| Formula | Symmetry | Theory | Remark | Minimum direct energy gap less the fundamental gap with the dielectric-dependent hybrid DD-r²SCANH [eV] |
|---|---|---|---|---|
| BeAl2HfN4 | Pc, No. 7 | DD-r2SCANH with spin-orbit coupling | - | 0.00 |
| Al2BiP | I-42d, No. 122 | DD-r2SCANH with spin-orbit coupling | - | 0.00 |
| Rb3TbF6 | I4/mmm, No. 139 | DD-r2SCANH | 4f levels left out | 0.00 |
| Mg3GeSb4(BF4)4F18 | P1, No. 1 | DD-r2SCANH with spin-orbit coupling | - | 0.04 |
| Li3Zr3Rh3Sn2Si | Imm2, No. 44 | DD-r2SCANH with spin-orbit coupling | - | 0.03 |
| RbAgH3 | I4/mmm, No. 139 | DD-r2SCANH with spin-orbit coupling | - | 0.10 |
| Ga4Si2As2TeSe3 | P3m1 | DD-r2SCANH with spin-orbit coupling | - | 0.20 |
| potassium triselenide | Aea2, No. 41 | DD-r2SCANH with spin-orbit coupling | - | 0.00 |